GGA-PBE run on Nb-W compound NbW6 (Fmmm, #69) finished: electronic density of states near the Fermi level (within about 0.2 eV) = 0.409 states/eV per atom